| crystal | space group | case | method | remark | change in relaxed work of separation per Ni atom (bulk-to-surface segregation energy, negative if embrittling) [eV] | change in relaxed work of separation ΔW_sep/W_sep,0 relative to the pure crystal [%] |
|---|---|---|---|---|---|---|
| Cu | Fm-3m | cleavage along a (111) plane doped with Ni at Cu sites, 4.52 Ni per nm² or 1 per 4 primitive cells of the plane, neutral cell, cut between atomic planes 2.06 Å apart | r²SCAN | this method missed its lab check | 0.26 | 5.9 |